DFT results

[r²SCAN] tetragonal V2NbTiN4 (#123), biaxial ε_∥ = +2%, (110) plane: strain normal to the (110) plane = -0.995 %
[r²SCAN] tetragonal IrSc2Mg (#123), biaxial ε_∥ = +0.5%, (110) plane: strain normal to the (110) plane = -0.517 %
[GGA-PBEsol] YFeCd5 (P4/mmm), -1.6% biaxial strain in the (110) plane (remark: not the ground state): strain normal to the (110) plane = 1.822 %
[r²SCAN] tetragonal Al8Ir (#139), biaxial ε_∥ = -2.25%, (110) plane: strain normal to the (110) plane = 1.591 %
[r²SCAN] HfZrPt12In2 (I4/mmm), +1.5% biaxial strain in the (110) plane: strain normal to the (110) plane = -1.799 %
[r²SCAN] Ti2Nb2MoNi (P4mm), -1.5% biaxial strain in the (110) plane: strain normal to the (110) plane = 2.111 %
[GGA-PBEsol] tetragonal KRbBrI (#123), biaxial ε_∥ = +0.8%, (110) plane: strain normal to the (110) plane = -0.187 %
[HSE] tetragonal Al2CaTe4 (#97), biaxial ε_∥ = +1%, (110) plane: strain normal to the (110) plane = -0.584 %
[r²SCAN] tetragonal Mo3GeSi5 (#107), biaxial ε_∥ = +2%, (110) plane: strain normal to the (110) plane = -0.652 %
[r²SCAN] HfPd (P4/nmm), +3% biaxial strain in the (110) plane: strain normal to the (110) plane = -2.041 %
[r²SCAN] Sr2Ca2AsBiO (I4mm), -3% biaxial strain in the (110) plane: strain normal to the (110) plane = 1.173 %
[r²SCAN] tetragonal PbTa3 (#121), biaxial ε_∥ = -4.5%, (110) plane: strain normal to the (110) plane = 6.406 %
[r²SCAN] tetragonal SnAg6SO8 (#141), biaxial ε_∥ = -1%, (110) plane: strain normal to the (110) plane = 1.327 %
[HSE] tetragonal perovskite potassium niobate, biaxial ε_∥ = -1%, (110) plane: strain normal to the (110) plane = 0.635 %
[HSE] tetragonal silver gallium sulfide, biaxial ε_∥ = -0.8%, (110) plane: strain normal to the (110) plane = 0.722 %
[r²SCAN] tetragonal Sn2Rh (#140), biaxial ε_∥ = +2%, (110) plane: strain normal to the (110) plane = -1.510 %
[GGA-PBEsol] tetragonal CuPt4Ni4 (#139), biaxial ε_∥ = -3%, (110) plane: strain normal to the (110) plane = 3.877 %
[HSE] tetragonal NaK2GeOF5 (#107), biaxial ε_∥ = +1.5%, (110) plane: strain normal to the (110) plane = -0.799 %
[GGA-PBEsol] tetragonal Ga4CoMn3 (#123), biaxial ε_∥ = +2%, (110) plane: strain normal to the (110) plane = -1.966 %
[HSE] tetragonal tungsten bronze Nb5Li2K3O15 (#127), biaxial ε_∥ = +1.5%, (110) plane: strain normal to the (110) plane = -0.792 %
[r²SCAN] Sr4Hf3O10 (I4/mmm), -1% biaxial strain in the (110) plane: strain normal to the (110) plane = 0.718 %
[r²SCAN] tetragonal Ni5GeSi (#123), biaxial ε_∥ = +2%, (110) plane: strain normal to the (110) plane = -1.615 %
[GGA-PBEsol] Ti8CoPd3 (P4/mmm), +3% biaxial strain in the (110) plane: strain normal to the (110) plane = -2.916 %
[r²SCAN] KLaZrSnO6 (I-4), +1% biaxial strain in the (110) plane: strain normal to the (110) plane = -0.686 %
[r²SCAN] tetragonal Tl2Zn4NbTa (#123), biaxial ε_∥ = +1%, (110) plane: strain normal to the (110) plane = -0.662 %
[r²SCAN] tetragonal Al4IrRh3 (#123), biaxial ε_∥ = +2%, (110) plane: strain normal to the (110) plane = -1.489 %
[GGA-PBEsol] tetragonal Au2Ti (#139), biaxial ε_∥ = -0.75%, (110) plane: strain normal to the (110) plane = 0.455 %
[r²SCAN] tetragonal PbGeTe6 (#123), biaxial ε_∥ = +2.4%, (110) plane: strain normal to the (110) plane = -2.744 %